Computed values

According to DFT (r2SCAN), monoclinic Rb₃KCu₂Sb₂ (Pm, monoclinic) has a shortest K–neighbor distance in the first coordination shell of 3.602 Å and a distance from potassium to the furthest atom in its first coordination sphere of 4.542 Å.